Calculated properties

Formula, Symmetry, Case, Functional, Remark, Result
oxygen vacancy with incorporated sulfur near the interface between amorphous Al2O3 and the amorphous InGaZnO4 beneath it, -, "0.7 Å deep in a-InGaZnO4, measured from interface 2", r2SCAN meta-GGA, one site in one model; one charge is only metastable; the passivant doesn't stay bonded at the defect; includes a wider rearrangement of the stack; an unsure charge correction; its depth differs with its charge; the same calculation in HSE06 missed its lab check, transition level above valence band of amorphous InGaZnO4 (+4/+3) 2.96 eV
tetragonal SrTiO3, No. 140, "Tc at the Ti position, charge +2, spin 1/2, about C1 symmetry, nucleus: O with 1 Tc at 1.88 Å, 1 Ti at 2.10 Å and 2 Sr at 2.75 to 2.76 Å, 1.88 Å from the atom with the most spin", HSE06 hybrid DFT, some of the distortion may be the host's own, isotropic ¹⁷O hyperfine coupling a -5.85 MHz; axial ¹⁷O hyperfine coupling b (A∥ = a + 2b) -16.0 MHz; net spin on the atom (in its Voronoi cell) 0.095 electrons; net s spin on the atom (in its PAW sphere) 0.001 electrons; net p spin on the atom (in its PAW sphere) 0.069 electrons
gas-phase dissociation VH(vinyl)3⁻ (rearranged) → VH(vinyl)2 + C2H3⁻, -, -, ωB97M-V//ωB97X-D3(BJ), "not checked against measurements; unsure, as CCSD(T) disagrees", dissociation energy at 0 K 3.47 eV
monoclinic ZrO2, P21/c, "Co on Zr's site, charge +2, spin 5/2, about C1 symmetry, nucleus: O with 1 Co at 2.18 Å and 2 Zr at 2.25 to 2.30 Å, 2.18 Å from the atom with the most spin", r2SCAN on HSE06 geometries, "a lower, rearranged state exists; the ground state is unsure; in a test radical the isotropic part was over 25% off the all-electron value", isotropic ¹⁷O hyperfine coupling a -31.2 MHz; axial ¹⁷O hyperfine coupling b (A∥ = a + 2b) -22.3 MHz
α-cristobalite SiO2(101) surface with 4.9 single silanol groups per nm², -, "C atom (in C2H6Ga; bonded to 2 H, C and Ga) of the adsorbed product of the step O-GaEt2* → O-GaHEt* + CH2=CH2 (earlier: GaEt3 binds at O-H and loses Et as C2H6), adsorption density 0.61 nm⁻²", r2SCAN on r2SCAN+rVV10 geometries, the product may have lower forms, "Bader charge of C (ground state) -0.35 e; Bader charge of C (with the core hole, counting its charge) -1.17 e; adsorbate's gain of Bader electrons with the core hole (which overstates the charge transfer) 0.13"
Na on Ir's site in amorphous Ir45Ta55, -, mean over sites, r2SCAN meta-GGA, not checked against measurements; a learned potential made the glass; only 2 sites gave a value, substitution energy (against bulk Na and bulk Ir) 3.41 eV
Al2O3 on Ga-terminated GaAs(001), -, added Cl atom (bonded to 1 Ga at 2.22 Å; 0.5 Å into the amorphous Al2O3 from the interface) at a Ga dangling bond (backed by two As and one O) with added Cl (charge 0; 0.2 Å into the GaAs from the interface) in a stack, PBEsol ΔSCF on HSE06 geometries, atoms' shifts narrowly missed their lab check; one small model of the interface, "core-level Cl 2p3/2 binding energy (from the valence band maximum of GaAs, calibrated to one measured line) 198.47 eV"
amorphous gallium-zinc oxide (1:2 Ga:Zn), -, "O atom (bonded to 1 Ga and 2 Zn; to 2 Ga and 2 Zn without the defect; 3.68 Å from the defect) at an O vacancy (charge +2; the missing O was bonded to 1 Ga and 2 Zn; nearest metals Zn at 1.8 Å, Ga at 1.9 Å, Zn at 2.2 Å, Ga at 3.1 Å and Zn at 3.4 Å)", LAK on r2SCAN geometries, such values missed their lab check; a learned potential made the glass; includes a lasting rearrangement of the glass, quadrupole coupling C_Q of ¹⁷O -4.73 MHz
amorphous indium-zinc oxide (1:1 In:Zn), -, "Zn atom (bonded to 4 O at 1.95 to 2.05 Å), defect-free, melt-quenched sample 7", HSE06 on r2SCAN geometries, "such values missed their lab check; a learned potential made the glass; the sign means little, as η is near 1", quadrupole coupling C_Q of ⁶⁷Zn 17.2 MHz
diffusion of the pair of substitutional Si and a vacancy on Al sites in bulk L12 Al3Sc, -, -, r2SCAN meta-GGA, not checked against measurements, migration barrier 1.17 eV
the aqueous cleavage of the Si-O bond of Si(OSiH3)(OH)F-OSiH3 (a cluster model of SiO2) by water (helped by NH3), -, "3 further explicit waters, etchant at 1 mol/L, associative path", LC-ωPBE-D3(BJ)/SMD//B3LYP-D4, this method missed its lab check, "Gibbs energy of the reactant complex relative to the separated reactants (25 °C) 2.4 kJ/mol; Gibbs energy of the first transition state relative to the separated reactants (Si-O forms and H transfer, 25 °C) 46.8 kJ/mol; Gibbs energy of the intermediate relative to the separated reactants (adduct, 25 °C) 5.2 kJ/mol; Gibbs energy of the second transition state relative to the separated reactants (Si-O breaks, 25 °C) 49.5 kJ/mol; Gibbs energy of the product complex relative to the separated reactants (25 °C) 10.4 kJ/mol"
the aqueous oxidation of the Si-H bond of SiF3-H by H2O2 with HCl, -, "3 further explicit waters, etchant at 1 mol/L, its parts already together, multistep oxidation", ωB97M-V/SMD//B3LYP-D4, this method missed its lab check, gas-phase electronic part of the Gibbs energy barrier at 25 °C 110.4 kJ/mol; continuum solvation part of the Gibbs energy barrier at 25 °C -63.8 kJ/mol; zero-point part of the Gibbs energy barrier at 25 °C -0.5 kJ/mol; thermal enthalpy part of the Gibbs energy barrier at 25 °C -0.2 kJ/mol; entropic (-TΔS) part of the Gibbs energy barrier at 25 °C 50.1 kJ/mol
β-Si3N4(0001) functionalized with 6.0 NH2 and 6.0 NH per square nanometer, -, "reaction N-Zr(C5H5)(NH2)(NMe2)* + NH3 → N-Zr(C5H5)(NH2)2* + HNMe2 (co-reactant's ligand exchange; following N-H* + ZrCp(NMe2)3 → N-Zr(C5H5)(NMe2)2* + HNMe2 and then N-Zr(C5H5)(NMe2)2* + NH3 → N-Zr(C5H5)(NH2)(NMe2)* + HNMe2; the grafted Zr is bonded to one NH of the surface), slab area 1.50 nm² per cell", RPBE//r2SCAN+rVV10, r2SCAN+rVV10 missed its lab check on barriers, activation barrier (from the adsorbed state) 1.33 eV; transition-state energy (relative to the separated reactants) 1.34 eV; reverse barrier (from the adsorbed products) 0.29 eV
rhombohedral perovskite LaAlO3, -, "complex formed by Hf at the Al position and N at the O position, charge 0, C1 symmetry, local vibrational mode: the only one found about its light atoms, an asymmetric Al-N-Hf stretch", RPBE at r2SCAN's lattice, "its lab check passed, but had no case like this; the structure changed as it relaxed", harmonic wavenumber 957 cm-1
gas-phase reaction TaF3I2 + HI → TaF2I3 + HF, -, -, transition-state theory with Eckart tunneling on PBE0-D3(BJ)//ωB97X-D3(BJ), the same calculation in ωB97M-V missed its lab check on rates, "log10 of the rate constant in cm³ molecule⁻¹ s⁻¹ (100 °C, high-pressure limit) -18.6; log10 of the rate constant in cm³ molecule⁻¹ s⁻¹ (200 °C, high-pressure limit) -17.6; log10 of the rate constant in cm³ molecule⁻¹ s⁻¹ (300 °C, high-pressure limit) -16.9; log10 of the rate constant in cm³ molecule⁻¹ s⁻¹ (400 °C, high-pressure limit) -16.5"
one H sitting in an O vacancy of amorphous In-Si oxide having In:Si = 14:1, -, "charge -1, H coordinated by 2 In (1.74 Å, 2.36 Å), nearest-neighbour O of H at 2.25 Å", r2SCAN meta-GGA, a learned potential made the glass; this method's wavenumbers just missed their lab check, highest harmonic wavenumber of H 1776 cm-1; Bader charge of H -0.41 e
Mg_i in amorphous Ru50Ti50, -, "inserted into the largest voids, then relaxed, average over sites", PBEsol on r2SCAN geometries, the same calculation in r2SCAN missed its lab check; a learned potential made the glass; single hops understate the barrier to diffusion, barrier of the easiest single hop 0.75 eV
monoclinic HfO2, No. 14, "complex formed by Nb at the Hf position and an O vacancy, charge -3, spin 1, on the O site with 3 Hf at a mean 2.08 Å, about C1 symmetry, nucleus: O with 3 Hf at 2.07 to 2.15 Å, 2.83 Å from the atom with the most spin", PBEsol on HSE06 geometries, the ground state is unsure, isotropic ¹⁷O hyperfine coupling a -7.08 MHz; axial ¹⁷O hyperfine coupling b (A∥ = a + 2b) -1.19 MHz; quadrupole coupling eQVzz/h of ¹⁷O 1.40 MHz; net spin on the atom (in its Voronoi cell) 0.028 electrons
CH3CH2OH/Ir(111) precovered with hfac at a density of 1.9 nm⁻², -, "1.61 nm² cell, hfac: hexafluoroacetylacetonate", rev-vdW-DF2, -, net Bader charge on the adsorbate 0.19 e; work function change on adsorption -0.40 eV; highest harmonic wavenumber of the adsorbate 3219 cm-1
amorphous indium-zinc oxide (5:1 In:Zn), -, "In atom (bonded to 6 O; to 5 O without the defect; 2.73 Å from the defect) at an O vacancy (charge +2; the missing O was bonded to 3 In and 1 Zn; nearest metals In at 2.2 Å, In at 2.3 Å, Zn at 2.7 Å, In at 2.7 Å and In at 3.4 Å)", r2SCAN meta-GGA, "not checked against measurements; a learned potential made the glass; without the cell's charged background, about 0.2 eV higher per unit of positive charge; with the core hole its sign may differ", initial-state In 1s binding-energy shift (relative to its element's mean in the defect-free film) 0.34 eV; initial-state In 1s binding-energy shift (relative to the same atom without the defect) -0.01 eV
amorphous HfO2 on amorphous InGaZn4O7, -, O atom (bonded to 3 Hf at 2.02 to 2.23 Å; 0.6 Å from the defect's centre; 3.7 Å into the amorphous HfO2 from the interface) at an O vacancy (charge +2; 3.7 Å into the amorphous HfO2 from the interface) in a stack, r2SCAN ΔSCF on HSE06 geometries, atoms' shifts narrowly missed their lab check; one small model of the interface; includes a wider rearrangement of the stack; atoms move off their sites; the defect has rebonded away from its first site, core-level O 1s binding-energy shift (relative to the same atom without the defect) 0.83 eV
O vacancy occupied by a single H atom in amorphous In-Sn-Zn-O (In:Sn:Zn = 3:1:2), -, mean value over the sites, HSE06 (relaxed in HSE06) + transition-state theory with r2SCAN prefactors, a learned potential made the glass; not checked against measurements; in r2SCAN it would probably ionise first at some sites, "log10 of the lowest-barrier hop's rate per second (charge +1, from H on metal to a hydroxyl, at 100 °C) -1.5; log10 of the lowest-barrier hop's rate per second (charge +1, from H on metal to a hydroxyl, at 250 °C) 2.6"
RhSi, No. 62, "freestanding 0.77 nm (010) film, thickness of 5 atomic planes", RPBE on rescaled r2SCAN geometries, not checked against measurements, excess energy over the bulk crystal (0 K) 0.349 eV/atom; excess energy per nominal surface area (0 K) 1.55 J/m²
adsorbed N2H4 on Ru(0001) with preadsorbed CH2CHCHCH2 at 2.0 per nm², -, cell cross-section 1.02 nm^2, rev-vdW-DF2, -, net Bader charge on the adsorbate 0.12 e; work function change on adsorption -0.76 eV; highest harmonic wavenumber of the adsorbate 3323 cm-1